Simulation summary

compound, symmetry, system, theory, remark, result
reaction Ru(C6H6)(chd)* + O* → Ru(chd)* + cyclo[CH(O)CHCHCHCHCH]* on Ru(0001), -, "chd: 1,3-cyclohexadiene", optB88-vdW//rev-vdW-DF2, this method puts whole depositions too far uphill, reaction energy (each species adsorbed separately) -1.20 eV
bare Mo(110) surface, -, "reaction MoCl5 → MoCl4* + Cl* at a full inhibitor layer of diethyl disulfide (bound by Et2S2 → 2 C2H5S*; 2.6 per nm²), less one molecule per cell,, supercell area of 1.54 nm²", optB88-vdW//r²SCAN+rVV10, "not checked against measurements; an unconfirmed saddle; the inhibitors move aside, over an unknown barrier", transition-state energy (relative to the separated reactants) -6.10 eV; activation barrier (from the adsorbed state) 0.01 eV
gas-phase dissociation RhCp(CO)(PF3)⁺ → RhCp(PF3)⁺ + CO, -, -, ωB97M-V//ωB97X-D3(BJ), not checked against measurements, dissociation energy at 0 K 1.66 eV
pristine Rh(111), -, "C atom (bonded to 3 H and N) of intact adsorbed MeNH2, coverage 1.01 × 10¹⁴ cm⁻²", r²SCAN+rVV10, -, bond length C-H 1.09 Å; bond length C-N 1.48 Å; height above the adsorbate-free surface's top heavy atom 3.0 Å
added oxygen atom in amorphous TiN, -, "ensemble average over cells, tunneling effects ignored", r²SCAN + harmonic transition-state theory, "not checked against measurements; a most stable site has a host atom moved to another place, and a lower one may have been missed; leaves out a cell with no converged saddle; for H in metallic glasses such barriers are mostly above the measured ones; a learned potential made the glass; may be off by several orders of magnitude", log10 of the diffusivity in m²/s (25 °C) -65.8; log10 of the diffusivity in m²/s (100 °C) -54.0; log10 of the diffusivity in m²/s (400 °C) -33.0
"PtCl adsorbate on PtSi(011) with Si termination, indexed with axes b < a < c", -, -, rev-vdW-DF2, this method missed its lab check, "formation energy (against Pt(s), HCl(g) and H2(g)) -0.68 eV"
aluminium (Al), Fm-3m, "cleavage along a (111) plane doped with Co at Al sites, Co coverage 3.63 atoms nm⁻² or 1 per 4 primitive 1×1 cells, no net cell charge, cleavage through a 2.30 Å interlayer gap", PBEsol on rescaled r²SCAN geometries, not checked against measurements; may be of another magnetic state, relaxed work of separation (both faces together) 2.16 J/m²
Re segregated to the coincidence interface between Mo(001) and TiN(001), -, "substituting for Mo 1.8 Å from the interface plane, one solute atom per 0.79 nm², matched at 8:9 surface cells, rotated by 45°, TiN strained by -0.7% and -0.7%", r²SCAN, "not checked against measurements; an idealized interface, with no sites tried inside the TiN", segregation energy from a substitutional site in bulk Mo (negative if bound) -0.74 eV
"substrate-free HfO₂ film with a thickness of 8 cation layers, cut parallel to the (110) plane of the polar Pca21 crystal", -, "polar axis [001], HCl-covered surfaces (3 HCl/36 Å² each)", r²SCAN+rVV10, not checked against measurements; some molecules are loosely bound and turn easily; sensitive to the arrangement of H; the k-mesh can miss a band edge, ionisation energy (face with the higher vacuum level) 7.95 eV; ionisation energy (face with the lower vacuum level) 7.78 eV; electron affinity (face with the higher vacuum level) 3.74 eV; electron affinity (face with the lower vacuum level) 3.56 eV; computed band gap (counting any surface states) 4.21 eV
silver adatom on a free-standing trigonal-prismatic (2H) WS₂ monolayer, -, -, HSE, "such sites, shapes and spins missed their lab check", "height of the Ag atom above the sheet's outer atomic plane (charge 0) 2.30 Å; Bader charge of the Ag atom (charge 0) 0.18 e; net spin moment (charge -1) 0.0 μB; distance from the Ag atom to its nearest neighbour, S (charge -1) 2.86 Å; height of the Ag atom above the sheet's outer atomic plane (charge -1) 2.26 Å; Bader charge of the Ag atom (charge -1) -0.02 e"
"NH₂/NH-terminated β-Si₃N₄(0001) (6.0 NH₂/nm², 6.0 NH/nm²)", -, "etch step (*N)ZrF3 + H2O(g) → *NH + ZrF3(OH)(g) (H2O breaking the last Zr-N back bond; once the site has reacted with 2 HF; Zr in place of the reacting Si atom; the site also has a dative bond to *NH2), in-plane cell area of 1.50 nm²", transition-state theory on HSE06-D3(BJ)//r²SCAN+rVV10 with a ωB97M-V cluster correction, r2SCAN+rVV10 missed its lab check on barriers; the products lie above the transition state, "log10 of the rate of crossing the barrier in s⁻¹ (from the gas at 1 Torr, per free site, 25 °C) -2.1; log10 of the rate of crossing the barrier in s⁻¹ (from the gas at 1 Torr, per free site, 250 °C) -0.7; log10 of the rate of crossing the barrier in s⁻¹ (from the gas at 1 Torr, per free site, 600 °C) 0.1; log10 of the rate constant of crossing the barrier in s⁻¹ (from the adsorbed state, 25 °C) 1.7; log10 of the rate constant of crossing the barrier in s⁻¹ (from the adsorbed state, 250 °C) 6.3; log10 of the rate constant of crossing the barrier in s⁻¹ (from the adsorbed state, 600 °C) 8.7"
gas-phase dissociative electron attachment e⁻ + AlH2(OEt) → AlH(OEt)⁻ + H, -, -, CCSD(T)//ωB97X-D3(BJ), not checked against measurements, thermochemical threshold energy at 0 K 2.39 eV